| Crystal | Symmetry | Method | Remark | Result |
|---|---|---|---|---|
| H$_{4}$N$_{2}$TeZn | P2$_{1}$ | r²SCAN+rVV10 | - | hydrostatic pressure coefficient of the energy gap 151 meV/GPa; calculated V(dE_g/dV) -3.35 eV; calculated derivative of the smallest direct gap with respect to ln V -3.35 eV; K 22.2 GPa |
| As$_{2}$Ba$_{2}$Sn | P2$_{1}$/c | r²SCAN+rVV10 | - | hydrostatic pressure coefficient of the energy gap -8.3 meV/GPa; calculated V(dE_g/dV) 0.30 eV; calculated derivative of the smallest direct gap with respect to ln V 0.42 eV; K 36.4 GPa |
| Ga$_{4}$HgSb$_{4}$Se | R3m | r²SCAN+rVV10 | - | hydrostatic pressure coefficient of the energy gap 78.9 meV/GPa; calculated V(dE_g/dV) -4.34 eV; calculated derivative of the smallest direct gap with respect to ln V -4.34 eV; K 55.0 GPa |
| GaGdO$_{3}$ | R$\bar{3}$c | DFT (r2SCAN) | - | hydrostatic pressure coefficient of the energy gap 13.2 meV/GPa; calculated V(dE_g/dV) -2.57 eV; calculated derivative of the smallest direct gap with respect to ln V -2.57 eV; relative change in magnetic moment per unit volumetric strain, (dM/M)/(dV/V) 0.01; K 195 GPa |
| CH$_{3}$KN$_{2}$O | Pbca | r²SCAN+rVV10 | - | hydrostatic pressure coefficient of the energy gap 145 meV/GPa; calculated V(dE_g/dV) -3.62 eV; calculated derivative of the smallest direct gap with respect to ln V -3.62 eV; K 24.9 GPa |
| Nd3WO6(BO3) | P63 | DFT (r2SCAN) | 4f levels left out | hydrostatic pressure coefficient of the energy gap 3.7 meV/GPa; calculated V(dE_g/dV) -0.49 eV; K 133 GPa |
| CsCrP2O7 | P21/c | r²SCAN+U | - | hydrostatic pressure coefficient of the energy gap 46.1 meV/GPa; calculated V(dE_g/dV) -3.14 eV; calculated derivative of the smallest direct gap with respect to ln V -3.17 eV; relative change in magnetic moment per unit volumetric strain, (dM/M)/(dV/V) 0.03; K 68.0 GPa |
| La3In5O12 | Ia-3d | DFT (r2SCAN) | - | hydrostatic pressure coefficient of the energy gap 25.8 meV/GPa; calculated V(dE_g/dV) -3.40 eV; calculated derivative of the smallest direct gap with respect to ln V -3.40 eV; K 132 GPa |
| F$_{6}$InSbZn | P3 | r²SCAN+rVV10 | - | hydrostatic pressure coefficient of the energy gap -460 meV/GPa; calculated V(dE_g/dV) 4.55 eV; calculated derivative of the smallest direct gap with respect to ln V 3.85 eV; K 9.9 GPa |
| In$_{2}$O$_{5}$Sn | Cmcm | DFT (r2SCAN) | - | hydrostatic pressure coefficient of the energy gap 38.8 meV/GPa; calculated V(dE_g/dV) -6.25 eV; calculated derivative of the smallest direct gap with respect to ln V -6.97 eV; K 161 GPa |
| In$_{2}$Se$_{5}$Zn$_{2}$ | R3m | r²SCAN+rVV10 | - | hydrostatic pressure coefficient of the energy gap 88.3 meV/GPa; calculated V(dE_g/dV) -4.57 eV; calculated derivative of the smallest direct gap with respect to ln V -4.57 eV; K 51.7 GPa |
| CuZrF$_{6}$·4H$_{2}$O | P2$_{1}$/c | r²SCAN+rVV10 | - | hydrostatic pressure coefficient of the energy gap -29.7 meV/GPa; calculated V(dE_g/dV) 0.57 eV; calculated derivative of the smallest direct gap with respect to ln V 0.50 eV; relative change in magnetic moment per unit volumetric strain, (dM/M)/(dV/V) -0.01; K 19.1 GPa |
| KMgPO4·H2O | Pmn21 | DFT (r2SCAN) | - | hydrostatic pressure coefficient of the energy gap 126 meV/GPa; calculated V(dE_g/dV) -6.73 eV; calculated derivative of the smallest direct gap with respect to ln V -6.94 eV; K 53.2 GPa |
| crawfordite (CNa$_{3}$O$_{7}$PSr) | - | DFT (r2SCAN) | - | hydrostatic pressure coefficient of the energy gap 91.2 meV/GPa; calculated V(dE_g/dV) -5.11 eV; calculated derivative of the smallest direct gap with respect to ln V -5.09 eV; K 56.0 GPa |
| CrF$_{6}$K | R$\bar{3}$ | r²SCAN+U | - | hydrostatic pressure coefficient of the energy gap -30.7 meV/GPa; calculated V(dE_g/dV) 0.62 eV; calculated derivative of the smallest direct gap with respect to ln V 0.62 eV; relative change in magnetic moment per unit volumetric strain, (dM/M)/(dV/V) 0.01; K 20.3 GPa |
| KTP-type CrFKO$_{4}$P | - | r²SCAN+U | - | hydrostatic pressure coefficient of the energy gap 37.6 meV/GPa; calculated V(dE_g/dV) -3.27 eV; calculated derivative of the smallest direct gap with respect to ln V -3.45 eV; relative change in magnetic moment per unit volumetric strain, (dM/M)/(dV/V) 0.06; K 86.9 GPa |
| CrF$_{5}$SZn | P1 | r²SCAN+U | - | hydrostatic pressure coefficient of the energy gap -93.6 meV/GPa; calculated V(dE_g/dV) 1.83 eV; calculated derivative of the smallest direct gap with respect to ln V 1.24 eV; relative change in magnetic moment per unit volumetric strain, (dM/M)/(dV/V) 0.01; K 19.6 GPa |
| AgBiOS | P4/nmm | DFT (r2SCAN) | - | hydrostatic pressure coefficient of the energy gap 17.0 meV/GPa; calculated V(dE_g/dV) -1.44 eV; calculated derivative of the smallest direct gap with respect to ln V -3.71 eV; K 84.6 GPa |
| As$_{2}$Br$_{9}$Tl$_{3}$ | Cm | r²SCAN+rVV10 | - | hydrostatic pressure coefficient of the energy gap -205 meV/GPa; calculated V(dE_g/dV) 3.56 eV; calculated derivative of the smallest direct gap with respect to ln V 3.55 eV; K 17.4 GPa |
| CuErS$_{3}$Sr | Cmcm | DFT (r2SCAN) | 4f levels left out | hydrostatic pressure coefficient of the energy gap -15.4 meV/GPa; calculated V(dE_g/dV) 0.95 eV; calculated derivative of the smallest direct gap with respect to ln V 0.05 eV; K 61.7 GPa |
| NiSbTm | F$\bar{4}$3m | DFT (r2SCAN) | 4f levels left out | hydrostatic pressure coefficient of the energy gap 5.0 meV/GPa; calculated V(dE_g/dV) -0.52 eV; calculated derivative of the smallest direct gap with respect to ln V -1.89 eV; K 104 GPa |
| Cr$_{2}$GaNaO$_{8}$ | C2/m | DFT (r2SCAN) | - | hydrostatic pressure coefficient of the energy gap 9.1 meV/GPa; calculated V(dE_g/dV) -0.34 eV; calculated derivative of the smallest direct gap with respect to ln V -0.08 eV; K 37.1 GPa |
| Li$_{12}$Mo$_{5}$O$_{17}$ | P$\bar{1}$ | r²SCAN+U | - | hydrostatic pressure coefficient of the energy gap -26.8 meV/GPa; calculated V(dE_g/dV) 2.67 eV; calculated derivative of the smallest direct gap with respect to ln V 2.66 eV; relative change in magnetic moment per unit volumetric strain, (dM/M)/(dV/V) 0.41; K 99.6 GPa |
| Ti2V4O9 | P-3c1 | r²SCAN+U | - | hydrostatic pressure coefficient of the energy gap 2.0 meV/GPa; calculated V(dE_g/dV) -0.43 eV; calculated derivative of the smallest direct gap with respect to ln V -0.43 eV; relative change in magnetic moment per unit volumetric strain, (dM/M)/(dV/V) 0.38; K 209 GPa |